DFT results

1. InGeTe (No. 166): r²SCAN+rVV10 phonon mean free path at which the normalized cumulative κ_L reaches 0.5 (BTE with r2SCAN, T = 300 K) 84.5 nm, proportion of heat-carrying phonon scattering due to four-phonon interactions in an r2SCAN BTE calculation at 300 K 17.3 %
2. Bi2OSe2 (No. 129): r²SCAN+rVV10 phonon mean free path at which the normalized cumulative κ_L reaches 0.5 (BTE with r2SCAN, T = 300 K) 5.3 nm, Tr(κ_L)/3 of the isotopically pure material at 300 K (BTE, r2SCAN functional) 1.85 W/mK, proportion of heat-carrying phonon scattering due to four-phonon interactions in an r2SCAN BTE calculation at 300 K 14.9 %, largest eigenvalue of κ_lat (r2SCAN, phonon BTE, T = 300 K) 2.56 W/mK
3. Hf6PtC4 (hafnium platinum carbide) (No. 63): DFT-r2SCAN phonon mean free path at which the normalized cumulative κ_L reaches 0.5 (BTE with r2SCAN, T = 300 K) 49.4 nm, proportion of heat-carrying phonon scattering due to four-phonon interactions in an r2SCAN BTE calculation at 300 K 4.9 %, fraction of bulk lattice thermal conductivity retained at a grain size of 50 nm at 300 K (r2SCAN) 46.4 %
4. KGd2AgS4 (potassium gadolinium silver sulfide) (No. 63): DFT-r2SCAN phonon mean free path at which the normalized cumulative κ_L reaches 0.5 (BTE with r2SCAN, T = 300 K) 34.6 nm, proportion of heat-carrying phonon scattering due to four-phonon interactions in an r2SCAN BTE calculation at 300 K 13.6 %
5. PbCu2CdTe3Se (No. 8): r²SCAN+rVV10 phonon mean free path at which the normalized cumulative κ_L reaches 0.5 (BTE with r2SCAN, T = 300 K) 66.4 nm, 4-phonon to total scattering rate ratio τ_4ph⁻¹/τ_tot⁻¹ for heat-carrying modes at 300 K (r2SCAN with dispersion correction) 16.2 %
6. W5N6 (tungsten nitride) (No. 193): DFT-r2SCAN phonon mean free path at which the normalized cumulative κ_L reaches 0.5 (BTE with r2SCAN, T = 300 K) 114.4 nm, proportion of heat-carrying phonon scattering due to four-phonon interactions in an r2SCAN BTE calculation at 300 K 6.5 %
7. PrCrB4 (praseodymium chromium boride) (No. 55): DFT-r2SCAN phonon mean free path at which the normalized cumulative κ_L reaches 0.5 (BTE with r2SCAN, T = 300 K) 220.7 nm, proportion of heat-carrying phonon scattering due to four-phonon interactions in an r2SCAN BTE calculation at 300 K 1.5 %, relative increase in r²SCAN κ_lat at T = 300 K on removing phonon-isotope scattering 2.6 %
8. Cu2FeGeS4 (I-42m): DFT-r2SCAN phonon mean free path at which the normalized cumulative κ_L reaches 0.5 (BTE with r2SCAN, T = 300 K) 165.3 nm, proportion of heat-carrying phonon scattering due to four-phonon interactions in an r2SCAN BTE calculation at 300 K 14.2 %
9. AlGeTe3 (No. 162): r²SCAN+rVV10 phonon mean free path at which the normalized cumulative κ_L reaches 0.5 (BTE with r2SCAN, T = 300 K) 44.5 nm, proportion of heat-carrying phonon scattering due to four-phonon interactions in an r2SCAN BTE calculation at 300 K 5.2 %
10. Bi8Se3 (bismuth selenide) (No. 166): r²SCAN+rVV10 phonon mean free path at which the normalized cumulative κ_L reaches 0.5 (BTE with r2SCAN, T = 300 K) 14.1 nm, proportion of heat-carrying phonon scattering due to four-phonon interactions in an r2SCAN BTE calculation at 300 K 20.6 %
11. ZrCuSiAs-type LaMnAsO (P4/nmm): DFT-r2SCAN phonon mean free path at which the normalized cumulative κ_L reaches 0.5 (BTE with r2SCAN, T = 300 K) 41.1 nm, proportion of heat-carrying phonon scattering due to four-phonon interactions in an r2SCAN BTE calculation at 300 K 6.5 %
12. Ca2MnAs2 (calcium manganese arsenide) (No. 72): r²SCAN+rVV10 phonon mean free path at which the normalized cumulative κ_L reaches 0.5 (BTE with r2SCAN, T = 300 K) 35.8 nm, proportion of heat-carrying phonon scattering due to four-phonon interactions in an r2SCAN BTE calculation at 300 K 6.9 %
13. In6IrO12 (indium iridium oxide) (No. 148): DFT-r2SCAN phonon mean free path at which the normalized cumulative κ_L reaches 0.5 (BTE with r2SCAN, T = 300 K) 51.1 nm, proportion of heat-carrying phonon scattering due to four-phonon interactions in an r2SCAN BTE calculation at 300 K 22.5 %
14. 14H-SiC (No. 156): DFT-r2SCAN phonon mean free path at which the normalized cumulative κ_L reaches 0.5 (BTE with r2SCAN, T = 300 K) 541.0 nm, Tr(κ_L)/3 of the isotopically pure material at 300 K (BTE, r2SCAN functional) 382.46 W/mK, proportion of heat-carrying phonon scattering due to four-phonon interactions in an r2SCAN BTE calculation at 300 K 1.1 %
15. AgIn3As2Te2 (P-4m2): r²SCAN+rVV10 phonon mean free path at which the normalized cumulative κ_L reaches 0.5 (BTE with r2SCAN, T = 300 K) 19.2 nm, proportion of heat-carrying phonon scattering due to four-phonon interactions in an r2SCAN BTE calculation at 300 K 29.0 %
16. Y5GaTe5 (yttrium gallium telluride) (No. 12): DFT-r2SCAN phonon mean free path at which the normalized cumulative κ_L reaches 0.5 (BTE with r2SCAN, T = 300 K) 22.6 nm, proportion of heat-carrying phonon scattering due to four-phonon interactions in an r2SCAN BTE calculation at 300 K 11.3 %